Computed values

At the r²SCAN level, the (111) face of cubic nickel aluminum hydride Ni3AlH (Pm-3m, #221) (spin-paired calculation) shows a vacuum work function of 5.0 eV. At the r²SCAN+U+rVV10 level, MoSeF7 (P1) shows an enthalpy of formation of -2.2 eV atom⁻¹. At the r²SCAN level, MnRhZnSn (I-4m2) shows an atomic volume of 16 Å³ per atom. According to r²SCAN, cubic Ho-Ta-Os compound Ho3Ta5Os8 (Pm-3m, #221) (remark: 4f moments left out) has a total magnetic moment per atom of 0.0 μB per atom. According to r²SCAN, rhombohedral Mg-Mn-Co-Ni compound MgMn3CoNi3 (R-3m, #166) has a modulus of rigidity of 93 GPa and an E-modulus of 233 GPa. At the r²SCAN level, hexagonal ScBeCH (P6_3mc, #186) shows a modulus of rigidity of 124 GPa and an E-modulus of 289 GPa. According to r²SCAN, tetragonal Mn-Ir-Ga compound MnIrGa (I-4m2, #119) has a total magnetic moment per atom of 0.0 μB per atom. At the r²SCAN+rVV10 level, trigonal manganese zirconium selenide MnZrSe3 (P-31m, #162) shows a density of 5.55 g/cm3, an energy above the lowest-energy combination of other phases of 41 meV per atom and a cohesion energy of 4.78 eV atom⁻¹. According to r²SCAN, triclinic lithium copper oxide Li2Cu2O3 (P-1, #2) has an atomic volume of 10 Å³ per atom. According to r²SCAN+rVV10, monoclinic Rh2ZnSiS6 (P2_1/c, #14) has a density of 4.50 g/cm3, an energy above the lowest-energy combination of other phases of 78 meV per atom and a cohesion energy of 4.33 eV atom⁻¹. According to r²SCAN, monoclinic strontium molybdate(IV) (C2/c, #15) has an atomic volume of 13 Å³ per atom. According to GGA-PBEsol, Co4AgZn5 (P4/mmm) (remark: the magnetic order is undecided) has a max. atomic moment of 0.72 μ_B, a volume magnetization μ0M of 0.19 T, an abs(P(EF)) of 73 % and a FM stabilisation energy against the most favourable competing order of 3 meV per magnetic atom. At the r²SCAN+rVV10 level, monoclinic iron copper gold phosphide Fe2CuAuP2 (Cm, #8) shows a max. atomic moment of 2.69 μ_B, a volume magnetization μ0M of 0.02 T, an abs(P(EF)) of 6 % and a FM stabilisation energy against the most favourable competing order of -62 meV per magnetic atom. According to r²SCAN+U, monoclinic magnesium molybdenum oxide Mg3Mo2O6 (C2/c, #15) has an atomic volume of 11 Å³ per atom. At the r²SCAN level, Zr6MnRu3Ga2O2 (Imm2) shows a compression modulus of 173 GPa. At the HSEsol level, trigonal rubidium copper iron selenide RbCuFe2Se4 (P3_1, #144) shows a max. atomic moment of 3.67 μ_B and a volume magnetization μ0M of 0.00 T. According to HSE, trigonal bismuth ruthenium oxide BiRu2O6 (P-31m, #162) has a calculated Eg^dir of 0.68 eV. According to r²SCAN+rVV10, orthorhombic tin monoxide (Pbca, #61) has an enthalpy of formation of -1.4 eV atom⁻¹. In experiments on SnO (tetragonal, P4/nmm), the formation enthalpy is -286 kJ/mol. According to r²SCAN, Zr3N (P6322) has a compression modulus of 142 GPa. According to r²SCAN, perovskite RhNdO3 (Pnma, #62) has an enthalpy of formation of -2.4 eV atom⁻¹. According to r²SCAN, orthorhombic calcium silver oxide Ca2Ag2O3 (Pmm2, #25) (spin-paired calculation) has a density of 5.48 g/cm3, a cohesion energy of 4.47 eV atom⁻¹ and a DOS at EF of 0.188 per eV per atom. According to r²SCANh, monoclinic chromium rhenium oxide Cr2ReO5 (C2/c, #15) has an atomic volume of 10 Å³ per atom. At the r²SCAN level, orthorhombic Mg-V-Be compound MgVBe2 (Pmm2, #25) shows an atomic volume of 13 Å³ per atom. According to r²SCAN, orthorhombic Sn7GaV14Nb10H2 (Pmmm, #47) has a density of 7.69 g/cm3, an energy above the lowest-energy combination of other phases of 55 meV per atom, a cohesion energy of 4.87 eV atom⁻¹ and a DOS at EF of 0.70 per eV per atom. According to r²SCAN+rVV10, tetragonal Sn4As2Se (P4/nmm, #129) has a calculated band-gap energy of 0.0 eV. According to r²SCAN, hexagonal GaCr8Ge3C4 (P-6m2, #187) has an atomic volume of 12 Å³ per atom. At the r²SCAN level, tetragonal titanium tungsten boride Ti3W4B8 (P4_2mc, #105) shows a modulus of rigidity of 237 GPa and an E-modulus of 565 GPa. At the a learned potential, on a structure that the potential relaxed and DFT didn't level, CuRh4Te3 (Pbam) shows a MLIP-relaxed volume (no DFT relaxation) of 16.98 Å³ per atom, an E_f (MLIP energy and geometry, not DFT-relaxed) of -0.098 eV atom⁻¹ and a ML-potential decomposition energy (negative if stable, structure relaxed by the potential and not by DFT) of 203 meV per atom. According to r²SCAN, Ta5C3 (R-3m) has an atomic volume of 13 Å³ per atom. According to r²SCAN, η-Fe5Si3 has a density of 6.61 g/cm3, an energy above the lowest-energy combination of other phases of 6 meV per atom, a cohesion energy of 4.91 eV atom⁻¹ and a DOS at EF of 0.56 per eV per atom. In experiments on it, the density is 6.46 g/cm³ (Mn5Si3 type). According to r²SCAN, MoB (I41/amd) has a total magnetic moment per atom of 0.0 μB per atom. According to r²SCAN+rVV10, Ca5CAs2 (Pbam) (remark: the magnetic order is undecided) has a max. atomic moment of 0.11 μ_B and a volume magnetization μ0M of 0.00 T.